Within RPBE on r²SCAN geometries, one impact of a neutral 5 eV Cl atom on Si(100)-(2×1), with one F on each dimer atom (incident along the normal, aimed at a point 0.1 Å from the highest Si atom, on a line that passes 0.59 Å from F 1.5 Å above the top and 0.10 Å from Si at the top, slab at 0 K, at the moment of the greatest force on the projectile) (remark: not checked against measurements; one trajectory, not a mean) is found to have a potential energy U, with U = 0 for the slab at rest and the projectile infinitely far away of 1.99 eV.